SnGeSi6 (P-42m), at 2 GPa by DFT-PBE → mean atomic volume 22.0 Å³ per atom
InB3As4 (P-43m) by DFT-PBEsol → mean atomic volume 17.0 Å³ per atom
Sr2TiNbO6 (P4/mmm, #123) by DFT (r2SCAN) → mean atomic volume 12.6 Å³ per atom
Zn2AsBr (P3m1, #156) by DFT (LDA) → mean atomic volume 23.7 Å³ per atom